Computed values

| Compound | Case | Functional | Remark | Φ(θ = 5.5 nm⁻²) [eV] | Φ(θ = 6.8 nm⁻²) [eV] |
|---|---|---|---|---|---|
| an adlayer of AlCl on Al-terminated θ-CuAl2(001) | 1.46 nm² cell | rev-vdW-DF2 | lies above a mixture of thinner and denser layers in rev-vdW-DF2 | 4.92 | 5.53 |